Calculated properties

1. Ag₂Bi₂SeS₃ (space group R-3m): PET-OMat-S (machine-learned potential) (remark: doubtful: the cell and its end members may not have kept one structure) alloy formation enthalpy from the R-3m parent compounds AgBiSe₂ and AgBiS₂ 6.871 meV atom⁻¹